First-principles data

TlAsSe3 (100) (space group P2_1, #4) (19.1 Å film) was studied in DFT-LDA (remark: doubtful: it includes the strain energy of another functional's geometry), where its surface formation energy equals 0.4 J m-2.
Neutral O at an interstitial site in indium gallium aluminum phosphide (In3Ga2Al3P8) (space group Pm, #6) (32-atom cell, from the pure elements) was studied in GGA-PBEsol, where its E_form equals -2.1 eV.
Within HSE12s, Ag4SiO4 (001) (space group P4_2/n, #86) (9.3 Å film) is found to have an EA of 5.5 eV.
the Mn-Re-Au-Ga compound MnRe3Au4Ga8 (space group Fmm2, #42) was studied in PBEsol+DMFT, where its maximum long-time d-shell magnetic moment in the paramagnetic phase equals 3.141 Bohr magnetons and its max. instantaneous d moment equals 3.367 Bohr magnetons.
Neutral antisite Hg on the Te sublattice (site 3 of 5) in ordered Hg0.4Zn0.6Te (space group Cm, #8) (30-atom cell, from the pure elements) was studied in r2SCAN meta-GGA (remark: doubtful), where its E_form equals 3.1 eV.
Within mBEEF, Bi substituting for Te in a sheet of TaWS3Te (1 in 6) is found to have a density of electronic states g(E) within roughly 0.4 eV on either side of the Fermi level of 0.459 states/eV per atom.
Within r2SCAN+rVV10, the Rh-Ni-Al compound Rh5NiAl4 (space group P4/mmm, #123) is found to have a density of electronic states g(E) within roughly 0.2 eV on either side of the Fermi level of 0.337 states/eV per atom, a DOS spin polarization near EF of -46.42 % and a largest on-site spin moment of 1.094 Bohr magnetons.
Within GGA-PBEsol, Br substituting for C in Mo2GaC MAX phase (space group P63/mmc) (1 in 8) is found to have a density of electronic states g(E) within roughly 0.4 eV on either side of the Fermi level of 0.566 states/eV per atom.